When interstitial O near the SiO2/GaN interfaces on both polar faces (0.2 Å into the GaN from interface 1, the Ga face, (0001), of GaN against SiO2, bonded to 4 Ga at charge +2, bonded to 3 Ga at charge -2) is calculated with DFT (r2SCAN) (remark: one site in one model; shallow levels aren't counted; includes a wider rearrangement of the stack; the defect moves or rebonds away from this site; its depth differs with its charge), the stable charge state at the VBM of GaN is 2 e and the most stable defect charge when the Fermi energy is at the bottom of the GaN conduction band is -2 e.
When N on O's site near the interface of Al2O3 on GaN(0001) (1.1 Å into the amorphous Al2O3 from interface 1, the Ga face, (0001), of GaN against Al2O3, at a site bonded to 2 Al + 1 Ga) is calculated with hybrid DFT (HSE06) (remark: one site in one model; shallow levels aren't counted; includes a wider rearrangement of the stack; its depth differs with its charge), the stable charge state at the VBM of GaN is 2 e and the most stable defect charge when the Fermi energy is at the bottom of the GaN conduction band is -1 e.